{"compound": "polar orthorhombic (Pca21) HfO2 with La on 9.38% of the cation sites and V on 9.38% of the cation sites", "system": "fully relaxed Hf26La3V3O64 supercell, one special quasi-random structure", "method": "r2SCAN+rVV10", "remark": "not checked against measurements; the polar phase is strongly distorted", "theoretical electronic band gap (counting any defect levels) [eV]": 2.28}